Calculated properties

Crystal & Symmetry & Functional & Hole effective mass (harmonic mean over directions) [m_0] \\
\hline
Cd5Pb3Te8 & Cm & PBE+D3 & 0.571 \\